At the WC level, MgP₂ in Pna2₁, no. 33 shows an effective mass of electrons of 0.49 m₀.

At the r2SCAN meta-GGA level, a cadmium-on-gallium substitution in CrPt₆Ga in P4/mmm, no. 123 (1 in 4) shows an electronic density of states near the Fermi level (within about 0.4 eV) of 0.895 states/eV per atom, a degree of spin polarisation around E_F of 38.12 %, a total spin magnetic moment of the cell of 11.23 μ_B and a highest spin moment of any atom of 3.195 μ_B.

At the DFT (PBEsol) level, Pt₂AgZn₂ (100) in P4/mbm, no. 127 (11.0 Å film) shows an electron work function of 4.76 eV.

According to DFT (PBEsol), lutetium(III) telluride (100) in Fddd, no. 70 (8.4 Å film) has an ionization potential (IP) of 4.92 eV.

At the r2SCAN meta-GGA level, a neutral oxygen interstitial defect in BaGa₂Si₂ in Cmcm, no. 63 (30-atom cell, from the pure elements) shows a formation energy of -3.66 eV.

At the r2SCAN meta-GGA level, a neutral hydrogen interstitial defect in BaGa₃Al₄ in P4/mmm, no. 123 (32-atom cell, from the pure elements) shows a formation energy of 0.61 eV.

At the HSE06 hybrid DFT level, HfZr₂Cr₂N₅ (100) in C2/m, no. 12 (10.4 Å film) shows an electronic density of states near the Fermi level (within about 0.2 eV) of 0.119 states/eV per atom and a degree of spin polarisation around E_F of -30.50 %.

According to HSE06 hybrid DFT, neutral antisite yttrium on the nickel sublattice (site 2 of 4) in Y₃Ni₈Ag in Cm, no. 8 (36-atom cell, from the pure elements) (remark: doubtful: it includes the strain energy of another functional's geometry) has a formation energy of 2.24 eV.